formula & space group & theory & remark & E_form [eV/atom] \\
\hline
monoclinic Ru2As3P & Pm & r2SCAN+rVV10 & doubtful: it includes the strain energy of another functional's geometry & -0.5 \\
orthorhombic ZnPd2Ca2 & Immm & BLYP & - & -0.9 \\
orthorhombic HfSe & Cmcm & LAK & doubtful: it includes the strain energy of another functional's geometry & -1.0 \\
tetragonal W5CoTa4 & P4/mmm & r2SCAN+rVV10 & - & 0.0 \\